Calculated properties

anatase TiO₂(001) − 1.6 O/nm² + 1.6 S/nm² (exchange on the bare surface) (periodic surface cell, 1.28 nm² in area) was studied in r2SCAN+rVV10 (remark: from a provisional projection; the starting surface has a lower form), where its ICOHP(S-Ti), mean for added S bonded to 2 Ti equals -3.87 eV and its avg. S-Ti bond order from ICOBI, added S on 2 Ti equals 0.93.